Computed values

Compound & System & Functional & Remark & Isotropic ⁷⁵As hyperfine coupling a [MHz] & Axial ⁷⁵As hyperfine coupling b (A∥ = a + 2b) [MHz] \\
\hline
gallium arsenide & $\mathrm{Va_{Ga}}$-$\mathrm{B_{Ga}}$ associate, charge 0, spin 3/2, about Cs symmetry, nucleus: As with 1 B at 2.16 Å and 3 Ga at 2.49 Å, 3.47 Å from the atom with the most spin & PBEsol on HSE06 geometries & the ground state is unsure; not a gapped ground state in this method; the isotropic part lacks core polarization; in a test radical the isotropic part was over 25% off the all-electron value & 22.6 & 4.73 \\